Calculated properties

gas-phase reaction Zr(NEt2)4 + H2S → Zr(NEt2)3(SH) + HNEt2
functional: r2SCAN-D4//PBE0-D3(BJ)
remark: not checked against measurements
ΔH<sub>rxn</sub> at 298 K: -59.7 kJ mol⁻¹

4H-silicon carbide, C<sub>i</sub>–C<sub>i</sub> center, polytype 4H, defect charge 0, C position with 4-fold Si coordination at 1.88-1.90 Å
functional: r²SCAN
remark: such values missed their lab check
defect-induced change in the 1s binding energy of one carbon atom 3.7 Å from the center of the defect (initial-state model, relative to the perfect crystal): 0.23 eV

an O vacancy near the interface of monoclinic HfO2(001) on amorphous SiO2, 2.6 Å into the monoclinic HfO2 from interface 2, at a site bonded to 4 Hf
functional: TASK
remark: one site in one model; shallow levels aren't counted
thermodynamically stable charge state at E<sub>F</sub> = E<sub>VBM</sub> of monoclinic HfO<sub>2</sub>: 2 e
stable charge state for a Fermi level at the conduction band bottom of monoclinic HfO<sub>2</sub>: 0.00 e

amorphous In-Ga oxide (In:Ga = 1:2), O atom (bonded to 3 Ga; 3.42 Å from the defect) at interstitial H (charge -1; as H on metal; nearest metals Ga at 1.5 Å, Ga at 2.1 Å, In at 2.8 Å, Ga at 2.8 Å and In at 2.9 Å)
functional: r²SCAN
remark: such values missed their lab check; a learned potential made the glass; usually not the lowest form at this charge
C_Q(¹⁷O): 4.22 MHz
asymmetry parameter η of the electric field gradient tensor: 0.24

the aqueous cleavage of the Si-O bond of Si(OSiH3)2(CH3)-OSiH3 (a cluster model of a low-k organosilicate) by H3PO4 with H3O⁺, 3 further explicit waters, etchant at 1 mol/L, its parts already together, direct path with no adduct
functional: LC-ωPBE-D3(BJ)/SMD//B3LYP-D4
remark: this method missed its lab check; the change with temperature is unreliable
log10(k<sub>Eyring</sub>/s⁻¹) per bond at 80 °C with 1 mol/L pre-associated etchant: 1.7
log10(k<sub>Eyring</sub>/s⁻¹) per bond at 160 °C with 1 mol/L pre-associated etchant: 2.0

monoclinic hafnium dioxide (#14), H<sub>i</sub>–H<sub>i</sub> center, charge 0, C1 symmetry, atom: the other of the defect's two H, with 1 H and 2 Hf as neighbours
functional: r²SCAN
on-site IFC along the stiffest principal axis (rest of the lattice fixed): 34.8 eV/Å²
self-force constant along the middle principal axis with the rest of the lattice frozen: 5.59 eV/Å²
smallest eigenvalue of the on-site force-constant matrix with all other atoms held fixed: 1.54 eV/Å²
decrease in harmonic zero-point energy on replacing hydrogen with deuterium: 77 meV

an adlayer of NO on Mo(110), 1.12 nm² cell
functional: rev-vdW-DF2
remark: at best metastable in rev-vdW-DF2; lies above a mixture of thinner and denser layers in rev-vdW-DF2
surface work function at 15.2 adsorbates/nm²: 6.79 eV
mean Bader charge per adsorbate at 15.2 per nm²: -0.53 e

Fe(C<sub>2</sub>H<sub>4</sub>O<sub>7</sub>P<sub>2</sub>)(H<sub>2</sub>O)<sub>4</sub>²⁻ (aq), octahedral, quintet, ligand bound by 2 phosphoryl O, protonated at alcohol O; ligand, in any protonation state: 1-hydroxyethane-1,1-diphosphonate
functional: ωB97M-V/SMD//B3LYP-D4 with no outer waters
IAO-derived charge on the iron atom: 1.40 e
intrinsic atomic orbital charge on the 1-hydroxyethane-1,1-diphosphonate ligand: -3.47 e
mean IAO partial charge on the H₂O ligands: 0.02 e
charge of the most positive hydrogen atom in the intrinsic atomic orbital basis: 0.431 e
spin population on Fe: 3.77

amorphous Ta<sub>2</sub>O<sub>5</sub> with 4.7 OH per 100 Å² of surface, reaction C4H9S* + H2 → BuSH + H* at a full inhibitor layer of butanethiol (bound by BuSH + OH* → C4H9S* + H2O; 3.1 per nm²), 1.27 nm² supercell, gas pressure 10 Pa
functional: transition-state theory on optB88-vdW//r2SCAN+rVV10
remark: r2SCAN+rVV10 missed its lab check on layers' densities and losses; one patch of a glass that a learned potential made; the slab has a lower form
Arrhenius activation energy of the surface reaction starting from the adsorbed state at 250 °C: 1.22 eV
log10 of the surface reaction rate constant relative to the adsorbed state, k in s⁻¹, T = 250 °C: -0.8
log10 of the rate constant of the reverse reaction in s⁻¹ at 250 °C: 9.3
Arrhenius activation energy for desorption of the gaseous product at 250 °C: 0.83 eV
log10 of the rate coefficient for desorption of the gaseous product in s⁻¹ at 250 °C: 9.9
log10 of the reactive sticking coefficient at 250 °C: -14.6

β-ZrF<sub>4</sub>(100) with one added ZrF<sub>4</sub> unit, ligand transfer F* + HCl → Cl* + HF, which hands Cl to the added Zr atom (originally bonded to 6 F), surface area of 1.54 nm² per cell
functional: ωB97M-V//r2SCAN+rVV10
remark: not checked against measurements
adsorption energy before reaction (negative if bound): -0.48 eV
ΔE<sub>r</sub> from isolated reactants to desorbed products: 0.39 eV
ΔE<sub>rxn</sub> (separated reactants → adsorbed products, before desorption): -0.67 eV
product desorption energy: 1.06 eV

amorphous InGaZnO<sub>4</sub> with 6.9 OH per 100 Å² of surface, tricarbonyl(trimethylenemethane)ruthenium adsorbed on a full inhibitor layer of butanethiol (bound by BuSH + OH* → C4H9S* + H2O; 5.2 per nm²), less one molecule per cell,, A = 1.16 nm² per cell
functional: r2SCAN+rVV10
remark: one patch of a glass that a learned potential made; the slab has a lower form
minimum molecule–inhibitor H–H distance: 2.25 Å
precursor Ru height relative to the top of the undisturbed layer (highest heavy atom): 2.3 Å
Bader net charge of the adsorbate: 0.00 e

surface reaction MoBr* + H* → Mo* + HBr* on the Si-terminated Mo<sub>5</sub>Si<sub>3</sub>(110) surface
functional: rev-vdW-DF2
remark: this method puts whole depositions too far uphill
ΔE of reaction with adsorbates at infinite separation: 2.54 eV

a-InGaZnO (In:Ga:Zn = 2:1:1), O atom (neighbours Zn at 1.92 Å (which has 4 O), Zn at 1.95 Å (4 O), In at 2.15 Å (6 O), Ga at 2.19 Å (5 O); 3.09 Å from the defect) at an O vacancy holding one H (charge +1; as H on metal; the missing O was bonded to 1 Ga and 2 Zn; nearest metals Ga at 1.9 Å, Zn at 2.0 Å, Zn at 2.8 Å, Zn at 3.0 Å and Zn at 3.3 Å)
functional: r²SCAN
remark: such values missed their lab check; a learned potential made the glass
C_Q(¹⁷O): 2.02 MHz
asymmetry parameter η of the electric field gradient tensor: 0.72

gas-phase reaction Hf(NMe2)3(O2CH) → HfH(NMe2)3 + CO2
functional: transition-state theory on CCSD(T)//PBE0-D3(BJ)
remark: not checked against measurements
decadic logarithm of k∞ in s⁻¹ at a temperature of 200 °C: -7.9
decadic logarithm of k∞ in s⁻¹ at a temperature of 300 °C: -4.2
decadic logarithm of k∞ in s⁻¹ at a temperature of 400 °C: -1.6

removal of one fluorine atom from an isolated TiHF<sub>2</sub> molecule to leave TiHF
functional: PBE0-D3(BJ)//ωB97X-D3(BJ)
remark: not checked against measurements
energy required to break the bond at T = 0 K: 6.24 eV

free pair of neutral argon atoms, lowest potential curve found, separated-atom asymptote set to zero
functional: scalar-relativistic LDA
remark: the same calculation in r2SCAN missed its lab check on noble gases' repulsion below 80 eV
E<sub>int</sub> at R = 0.15 Å: 11281.9 eV
E<sub>int</sub> at R = 0.2 Å: 6480.5 eV
E<sub>int</sub> at R = 0.25 Å: 4132.9 eV
E<sub>int</sub> at R = 0.3 Å: 2847.1 eV
E<sub>int</sub> at R = 0.35 Å: 1965.7 eV
E<sub>int</sub> at R = 0.4 Å: 1396.2 eV

m-zirconium oxide, S<sub>O</sub>, defect charge 0, O site with CN = 3, host d(O–Zr) = 2.05–2.16 Å
functional: r²SCAN
remark: such values missed their lab check
O 1s BE shift vs. defect-free bulk in the initial-state approximation (single atom 3.0 Å from the defect centre, higher-valued of 2 environments at this distance): 0.03 eV
defect-induced change in the 1s binding energy of one oxygen atom 3.1 Å from the center of the defect (initial-state model, relative to the perfect crystal): 0.12 eV
defect-induced change in the 1s binding energy of one oxygen atom 3.3 Å from the center of the defect (initial-state model, relative to the perfect crystal): 0.05 eV
defect-induced change in the 1s binding energy of one oxygen atom 3.9 Å from the center of the defect (initial-state model, relative to the perfect crystal): 0.15 eV
defect-induced change in the 1s binding energy of one oxygen atom 4.0 Å from the center of the defect (initial-state model, relative to the perfect crystal): 0.14 eV
defect-induced change in the 1s binding energy of one oxygen atom 4.3 Å from the center of the defect (initial-state model, relative to the perfect crystal): 0.24 eV

the reaction CH3CH(CH3)NC(CH3)(O)NCH(CH3)CH3* → iPr-amd* + O* on Cu(111), iPr-amd: N,N'-diisopropylacetamidinate
functional: r2SCAN+rVV10//rev-vdW-DF2
remark: not checked against measurements
ΔE of reaction with adsorbates at infinite separation: -1.41 eV

clean Si(001)-2×1, reaction PH3(g) → PH2* + H* (dissociative adsorption) at the two atoms of one dimer (bare Si and bare Si), 2.36 nm² cell
functional: transition-state theory on RPBE//r2SCAN+rVV10
remark: r2SCAN+rVV10 missed its lab check on barriers
log10(rate/s⁻¹) per free site from the gas at 1 Torr, 600 °C: 2.3
log10(rate/s⁻¹) per free site from the gas at 1 Torr, 800 °C: 2.4
log10(rate/s⁻¹) per free site from the gas at 1 Torr, 1000 °C: 2.5
log10[k(400 °C)/s⁻¹], starting from the adsorbed state: 8.1
log10[k(600 °C)/s⁻¹], starting from the adsorbed state: 9.1
log10[k(800 °C)/s⁻¹], starting from the adsorbed state: 9.7

gas-phase reaction Ir(CO)3(NO) → Ir(CO)2(NO) + CO
functional: a collision-limit estimate on PBE0-D3(BJ)
remark: not checked against measurements
upper limit of log10 k∞ (k∞ in s⁻¹) at 200 °C: 3.5
upper limit of log10 k∞ (k∞ in s⁻¹) at 300 °C: 6.1
upper limit of log10 k∞ (k∞ in s⁻¹) at 400 °C: 7.9

Al+V co-substituted ZrO<sub>2</sub> with the tetragonal P42/nmc structure (cation-site fractions: 6.25% Al, 6.25% V), σ = 0, single SQS configuration, Zr<sub>28</sub>Al<sub>2</sub>V<sub>2</sub>O<sub>64</sub>
functional: PBEsol
remark: the same calculation in r2SCAN+rVV10 missed its lab check; the tetragonal cell is distorted, and is tetragonal only on average
direction-averaged clamped-strain static permittivity: 33.4
smallest principal component of the clamped static dielectric tensor: 21.0
ε<sub>2</sub>^S (static, ε<sub>1</sub>^S ≤ ε<sub>2</sub>^S ≤ ε<sub>3</sub>^S, principal values): 37.9
highest principal component of the static clamped-strain permittivity: 41.3

Q³ α-cristobalite SiO<sub>2</sub>(101) surface (4.9 SiOH nm⁻²), band of the antisymmetric deformation of CH3 bonded to N (the higher in wavenumber of 2 such; 3 modes per cell) at the reacting site after the step O-Hf(C5H5)(NMe2)2* → O-HfH(C5H5)(NMe2)* + MeN=CH2 (earlier: HfCp(NMe2)3 binds at O-H and loses NMe2 as HNMe2), in-plane cell area of 1.6 nm²
functional: PBEsol
remark: not checked against measurements; the product may have lower forms; rough, from few k-points
in-plane IR intensity per cell (x + y): 13 km/mol

α-Al2O3 (R-3c), interstitial P, charge +3, no free-carrier scattering, averaged over directions
functional: PBEsol (partly with r2SCAN force constants) + T-matrix and Boltzmann transport
remark: the same calculation in r2SCAN missed its lab check on dopants that give free carriers; the defect's scattering is probably a little low
threshold defect concentration (10% decrease in lattice thermal conductivity κ<sub>lat</sub>, 300 K): 2.1e+19 cm⁻³
threshold defect concentration (50% decrease in lattice thermal conductivity κ<sub>lat</sub>, 300 K): 3.6e+20 cm⁻³

NiAl(110) slab, initially bare, with Br surface coverage of 8.7 atoms per square nanometre, reaction 1/2 Br2(g) → Br(surface), surface area of 0.92 nm² per cell
functional: r2SCAN+rVV10
remark: this method missed its lab check
average reaction energy from zero to this coverage: -1.90 eV
mean energy change of the reaction on going from 4.3 nm⁻² to this coverage: -1.84 eV